First-principles data

crystal  space group  system  theory  result
V4CrFe  #123  (001) biaxial strain, ε = -1%  PET-OMAD-S (machine-learned potential)  E_strain 2.935 meV per atom; mean in-plane normal stress in the tension-positive convention -3.956 GPa
Al2NP  #160  (0001) biaxial strain, ε = -3%  DFT (PBEsol)  E_strain 17.61 meV per atom; mean in-plane normal stress in the tension-positive convention -6.001 GPa
Rb2PdH6  #225  +1.6% strain along [110], no Poisson relaxation  PET-OMat-S+D3(BJ) (machine-learned potential)  E_strain 0.338 meV per atom; tension-positive uniaxial stress 0.403 GPa
Ga2AlNP2  #119  ε_[001] = +1.5%, uniaxial  PET-OMAD-S+D3(BJ) (machine-learned potential)  E_strain 0.937 meV per atom; tension-positive uniaxial stress 1.308 GPa